Computed values

Q: What does DFT-HSE06 give for Pb2CGe in I-42d, #122?
A: The average DOS within approximately ±0.2 eV of the Fermi level is 0.038 states/eV per atom.

Task: estimate the DFT-HSE06 result for Hf2CO in P4/nmm.
Answer: average DOS within approximately ±0.2 eV of the Fermi level 0.277 states/eV per atom

Task: estimate the DFT-HSE06 result for Hf2ScN3 in P-3m1, #164.
Answer: average DOS within approximately ±0.2 eV of the Fermi level 0.205 states/eV per atom, G_VRH 183.5 GPa, Young's modulus (Voigt–Reuss–Hill average) 445.6 GPa, C11 500.6 GPa, C12 136.8 GPa and C13 144.4 GPa

Q: What does DFT (LDA) give for ReB2-type RuB2 in P63/mmc (+2% uniaxial strain along [0001])?
A: The average DOS within approximately ±0.2 eV of the Fermi level is 0.355 states/eV per atom and the uniaxial stress (tension positive) is 15.23 GPa.

Task: estimate the DFT-r2SCAN result for Au3Ba2Si in Pmm2, #25.
Answer: average DOS within approximately ±0.2 eV of the Fermi level 0.524 states/eV per atom, G_VRH 20.57 GPa, Young's modulus (Voigt–Reuss–Hill average) 54.71 GPa, VRH Poisson's ratio 0.330, polycrystalline longitudinal sound velocity 3.024 km s⁻¹ and transverse wave speed c_T in a polycrystalline solid 1.523 km s⁻¹

Q: What does DFT-HSE06 give for WCu2In in P4/mmm?
A: The average DOS within approximately ±0.2 eV of the Fermi level is 0.257 states/eV per atom, the ⟨v_F⟩ is 7.663 10⁵ m/s, the G_VRH is 65.33 GPa, the Young's modulus (Voigt–Reuss–Hill average) is 171.7 GPa, the C11 is 272.6 GPa and the C12 is 87.35 GPa.

Task: estimate the DFT (LDA) result for InZr3 in Pm-3n, #223.
Answer: average DOS within approximately ±0.2 eV of the Fermi level 1.113 states/eV per atom

Q: What does DFT-HSE06 give for Sc2GeSe in P6_3/mmc, #194?
A: The average DOS within approximately ±0.2 eV of the Fermi level is 0.123 states/eV per atom.

Q: What does r2SCAN+rVV10 give for AuCaSr2 in P4mm, #99?
A: The average DOS within approximately ±0.2 eV of the Fermi level is 0.803 states/eV per atom.

Task: estimate the DFT-r2SCAN result for 1T-TiSe2.
Answer: average DOS within approximately ±0.2 eV of the Fermi level 0.233 states/eV per atom and ⟨v_F⟩ 3.265 10⁵ m/s

Q: What does PBEsol+SOC give for CaCrMnP2 in I-4m2?
A: The average DOS within approximately ±0.2 eV of the Fermi level is 0.575 states/eV per atom, the highest spin moment of any atom is 1.672 Bohr magnetons and the maximum on-site orbital magnetic moment (absolute value) is 0.023 Bohr magnetons.

Task: estimate the MS2 result for Al2Pt2La in P4/mmm, #123 (on the lattice of LaPt2Zn2).
Answer: average DOS within approximately ±0.2 eV of the Fermi level 0.596 states/eV per atom

Task: estimate the DFT (LDA) result for ZrAu in P4/nmm.
Answer: average DOS within approximately ±0.2 eV of the Fermi level 0.520 states/eV per atom and ⟨v_F⟩ 5.180 10⁵ m/s

Task: estimate the DFT-r2SCAN result for SnCuTi2 in P4/mmm, #123.
Answer: average DOS within approximately ±0.2 eV of the Fermi level 0.939 states/eV per atom, ⟨v_F⟩ 3.110 10⁵ m/s, intraband plasma frequency ω_p (isotropic average) 4.405 eV, in-plane Drude plasma frequency 4.721 eV, bare c-axis plasma frequency ω_p,c 3.693 eV and bulk resistivity × MFP, directional mean 9.878 10⁻¹⁶ Ω m²

Task: estimate the optB88-vdW result for AlAu2Pd2 in I4/mmm, #139.
Answer: average DOS within approximately ±0.2 eV of the Fermi level 0.302 states/eV per atom

Q: What does r2SCAN+D3(BJ) give for infinite-layer CuSrO2?
A: The average DOS within approximately ±0.2 eV of the Fermi level is 0.172 states/eV per atom and the ⟨v_F⟩ is 6.940 10⁵ m/s.

Q: What does vdW-DF2 give for Cu2AgZn in P4mm?
A: The average DOS within approximately ±0.2 eV of the Fermi level is 0.309 states/eV per atom and the ⟨v_F⟩ is 10.24 10⁵ m/s.

Q: What does DFT-HSE06 give for GaY3N in Pm-3m, #221?
A: The average DOS within approximately ±0.2 eV of the Fermi level is 0.334 states/eV per atom, the G_VRH is 73.44 GPa, the Young's modulus (Voigt–Reuss–Hill average) is 175.2 GPa, the C11 is 202.3 GPa, the C12 is 41.41 GPa and the C44 is 69.10 GPa.

Q: What does LDA (VWN) give for Ag3Pd5 in Cmmm, #65 (+1.6% uniaxial strain along [010], other dimensions held)?
A: The average DOS within approximately ±0.2 eV of the Fermi level is 0.863 states/eV per atom.

Task: estimate the DFT-r2SCAN result for Nb2VAu in Ama2 (on the lattice of Nb2VRh).
Answer: average DOS within approximately ±0.2 eV of the Fermi level 0.887 states/eV per atom, spin polarization around the Fermi energy 33.97 % and highest spin moment of any atom 1.174 Bohr magnetons

Task: estimate the vdW-DF2 result for CaNi2InZn2 in P-3m1.
Answer: average DOS within approximately ±0.2 eV of the Fermi level 0.521 states/eV per atom, G_VRH 17.91 GPa, Young's modulus (Voigt–Reuss–Hill average) 48.27 GPa, C11 97.54 GPa, C12 61.69 GPa and C13 40.29 GPa

Task: estimate the DFT-HSE06 result for CGe5 in P3m1, #156 (remark: doubtful: the k-mesh, or the interpolation on it, may be too coarse).
Answer: average DOS within approximately ±0.2 eV of the Fermi level 0.071 states/eV per atom

Task: estimate the DFT-PBEsol result for RuNb2TaN4 in Pmm2, #25.
Answer: average DOS within approximately ±0.2 eV of the Fermi level 0.298 states/eV per atom

Task: estimate the r2SCAN+rVV10 result for Ta3HfC2As2 in P3m1, #156.
Answer: average DOS within approximately ±0.2 eV of the Fermi level 0.234 states/eV per atom

Q: What does HSE06+D3(BJ) give for Pt2VS6 in C2/m, #12 (on the lattice of SnPt2S6)?
A: The average DOS within approximately ±0.2 eV of the Fermi level is 0.103 states/eV per atom, the spin polarization around the Fermi energy is 40.99 % and the highest spin moment of any atom is 1.225 Bohr magnetons.

Q: What does HSEsol give for ScZr4In in Cmmm?
A: The average DOS within approximately ±0.2 eV of the Fermi level is 0.619 states/eV per atom.

Q: What does DFT-r2SCAN give for ordered TiPtNiIn0.5Al0.5 in P-4m2, #115 (-1% uniaxial strain along [001])?
A: The average DOS within approximately ±0.2 eV of the Fermi level is 0.738 states/eV per atom.

Task: estimate the DFT-HSE06 result for V2MoS6 in R-3, #148 (+1.6% uniaxial strain along [11-20]).
Answer: average DOS within approximately ±0.2 eV of the Fermi level 0.466 states/eV per atom

Task: estimate the SOGGA11 result for TiPd2 in I4/mmm.
Answer: average DOS within approximately ±0.2 eV of the Fermi level 0.750 states/eV per atom and ⟨v_F⟩ 3.032 10⁵ m/s

Task: estimate the DFT-r2SCAN result for Co3Fe2Mn in P4/mmm, #123 (-1.2% biaxial strain in the (110) plane).
Answer: average DOS within approximately ±0.2 eV of the Fermi level 0.176 states/eV per atom, spin polarization around the Fermi energy 64.92 %, highest spin moment of any atom 3.350 Bohr magnetons, total energy per atom referenced to zero strain 4.722 meV per atom and average of the two in-plane principal stresses (tension taken as positive) -5.648 GPa

Task: estimate the DFT-r2SCAN result for LaAg2GeSi in I4mm (+2.4% biaxial strain in the (001) plane, other dimensions held).
Answer: average DOS within approximately ±0.2 eV of the Fermi level 0.268 states/eV per atom, total energy per atom referenced to zero strain 14.40 meV per atom and average of the two in-plane principal stresses (tension taken as positive) 4.375 GPa

Task: estimate the DFT-r2SCAN result for ZnLa2Si in Amm2, #38 (on the lattice of La2AlSi).
Answer: average DOS within approximately ±0.2 eV of the Fermi level 0.849 states/eV per atom, ⟨v_F⟩ 2.319 10⁵ m/s, intraband plasma frequency ω_p (isotropic average) 2.090 eV and bulk resistivity × MFP, directional mean 32.52 10⁻¹⁶ Ω m²